Simulation summary

With r2SCAN+rVV10, we obtain for GeInO6Sb in No. 150 a density of 6.76 g/cm³, an energy above competing phases of -14 meV/atom and a cohesive energy of 4.80 eV/atom.